Compound; Symmetry; Functional; Result
K2VO2(PO4); No. 14; r2SCAN shifted to the HSE06 gap; "onset of direct absorption at 1 per μm 5.13 eV; calculated onset above band gap 0.02 eV; onset of direct absorption at 10 per μm 5.19 eV; direct absorption at 589 nm 0.00 per μm; efficiency of an ideal solar cell 0.5 μm thick by direct absorption 0.0 %"
KNdTe2; No. 166; r2SCAN+rVV10; "elastic constant (C11) 60.6 GPa; elastic constant (C12) 16.0 GPa; elastic constant (C13) 19.2 GPa; elastic constant (C33) 44.2 GPa; elastic constant (C44) 22.0 GPa; elastic constant (C14) 9.3 GPa"
SrYCuS3; No. 63; r2SCAN; "energy above hull 0.0 meV/atom; cohesive energy 5.07 eV/atom; density 4.27 g/cm³"
CsLiCrO4; No. 14; r2SCAN; "mean Bader basin volume (Cs) 36.0 Å³; mean Bader basin volume (Li) 3.1 Å³; mean Bader basin volume (Cr) 7.2 Å³; mean Bader basin volume (O) 18.2 Å³"